DFT results

Within GGA-PBEsol, Al3F12Ga (space group #229) is found to have an alloy formation enthalpy from the Pm-3m parent compounds AlF3 and GaF3 of 8.055 meV atom⁻¹.